compound	space group	case	functional	remark	result	expt.
Hf2NiCu3Al2	P3m1	Zr substitutional on Hf (14-fold site), sublattice concentration 1/8	PET-MAD-S 1.6 (machine-learned potential)	-	substitution energy -0.09 eV	-
Fe4Pt3Pd2 (001) surface	C2/m	7.7 Å thick film	r2SCAN+rVV10	-	work function 4.85 eV	-
Cd2OS	Cm	(010) surface, 5.8 Å film	HSE06	-	surface energy 0.51 J/m²	-
Mg2GeO4	I4_1/amd	Ni substitutional on Mg, sublattice concentration 1/8	r2SCAN	-	onset of strong absorption (10 per μm) 4.415 eV; reflectance at 589 nm 8.882 %; refractive index at 589 nm 1.849; extinction coefficient at 589 nm 0.000; refractive index at 193 nm 1.915; extinction coefficient at 193 nm 0.365	-
ScHf2Cu9	C2/m	Ag substitutional on Cu (site 3 of 3), sublattice concentration 1/27	PBEsol	-	density of states within about 0.4 eV of the Fermi level 0.813 states/eV per atom	-
Pd9GaSn2	P4/mmm	-	SCAN	-	density of states within about 0.4 eV of the Fermi level 0.602 states/eV per atom	-
t-HfO2	-	Ir substitutional on Hf, sublattice concentration 1/8	optB88-vdW	-	net spin moment of the cell 1 μB; largest spin moment on one atom 0.660 μB	-
V6NiPt3	Amm2	-	SOGGA	-	energy of formation -0.38 eV per atom	-
Sc2AuAl3	R-3m	neutral C interstitial, 24-atom host supercell, chemical potentials taken from the elemental phases	PBEsol	-	defect formation energy 1.37 eV	-
Ta3WMo8	P1	neutral vacancy on the Mo sublattice (site 7 of 8), 24-atom simulation cell	r2SCAN	-	density of states within about 0.4 eV of the Fermi level 0.621 states/eV per atom	-
Ti6NiAl2	P-62m	neutral vacancy on the Ti sublattice (13-fold site), 27-atom host supercell, chemical potentials taken from the elemental phases	PBEsol	-	defect formation energy 2.66 eV	-
LiN3	R-3m	O substitutional on N (1-fold site), sublattice concentration 1/24	rSCAN	doubtful: the cell's symmetry or starting geometry may have kept it from a lower structure	largest spin moment on one atom 0.363 μB	-
1T-TiS2	-	-	HSE06	-	theoretical widest gap near the Fermi level 0.607 eV; theoretical gap between filled and empty levels 0.607 eV	optical gap 0.7 eV (C6, 298 K, Ti1+xS2, x near 0)
Ag2Al5	I4/mmm	neutral N interstitial, 35-atom simulation cell	r2SCAN	-	largest shift of a host atom 0.129 Å	-
Ti4P3	I-43d	-	BLYP	-	density of states within about 0.4 eV of the Fermi level 0.738 states/eV per atom	-
RbMgIrCl6	P312	-	PBEsol	doubtful	mean electron mass 5.37 electron masses	-
CsCl2	P-1	neutral vacancy on the Cs sublattice, 30-atom simulation cell	PBEsol	-	net spin moment of the cell 1 μB; largest spin moment on one atom 0.265 μB	-
Sc2RuIr	Fm-3m	-	r2SCAN+SOC	-	energy of formation -0.90 eV per atom	-
Pb6SSe4Te	P1	neutral Te on the Se site (site 4 of 4), 36-atom host supercell, chemical potentials taken from the elemental phases	r2SCAN	-	defect formation energy 0.46 eV	-
La2AuGe (110) surface	Fm-3m	7.9 Å thick film	r2SCAN+SOC	-	work function 3.08 eV	-
Cs2K2CdP2	R-3m	-	r2SCAN	-	bulk modulus 16 GPa	-
Cu2HfSSe2	P-1	neutral vacancy on the Se sublattice (4-fold site), 24-atom simulation cell	r2SCAN50	-	theoretical widest gap near the Fermi level 3.712 eV; theoretical gap between filled and empty levels 3.712 eV	-
Ir5Rh4 (100) surface	I4/mmm	8.1 Å thick film	r2SCAN+SOC	-	work function 4.64 eV	-
W3MoSe6Te2	Imm2	neutral Mo on the Te site, 24-atom host supercell, chemical potentials taken from the elemental phases	rVV10	doubtful	defect formation energy 3.86 eV	-
Zr5Ge3O	P-31m	-	r2SCAN	-	density of states within about 0.4 eV of the Fermi level 0.407 states/eV per atom	-
Ti10Si7	P-31m	neutral O interstitial, 34-atom cell	HSE06	-	density of states within about 0.4 eV of the Fermi level 0.421 states/eV per atom	-
AgMnTiS4	Imma	In substitutional on Ti, sublattice concentration 1/4	MACE-MPA-0 (machine-learned potential)	-	substitution energy 2.39 eV	-
BaCaPd10	Pmmm	neutral Ba self-interstitial, 24-atom host supercell, chemical potentials taken from the elemental phases	r2SCAN	doubtful: two programs disagree under PBEsol	defect formation energy 1.79 eV	-
Mg2NiGa8	Cmmm	Cd substitutional on Ga (site 2 of 3), sublattice concentration 1/24	r2SCAN	-	substitution energy 0.13 eV	-
Ba2OHI (100) surface	C2/m	12.2 Å thick film	PBEsol	-	surface energy 0.33 J/m²	-
Y8C3NS4	R-3m	neutral vacancy on the C sublattice, 32-atom host supercell, chemical potentials taken from the elemental phases	PBEsol	-	defect formation energy 1.41 eV	-
TiBi2	Fddd	(010) surface, 10.1 Å film	r2SCAN	-	density of states within about 0.2 eV of the Fermi level 0.716 states/eV per atom	-